Calculated properties

According to LAK on r2SCAN geometries, an O atom (bonded to 2 In and 1 Zn; 3.98 Å from the defect) at an O vacancy holding one H (charge +1; as H on metal; the missing O was bonded to 2 In, 1 Ga and 1 Zn; nearest metals Ga at 2.0 Å, In at 2.0 Å, In at 2.5 Å, Zn at 2.8 Å and Zn at 3.5 Å) in reduced-density amorphous InGaZnO₄ (ρ = 4.75 g cm⁻³) (remark: such values missed their lab check; a learned potential made the glass) has an electric quadrupole coupling constant C_Q of the O-17 nucleus of 4.62 MHz.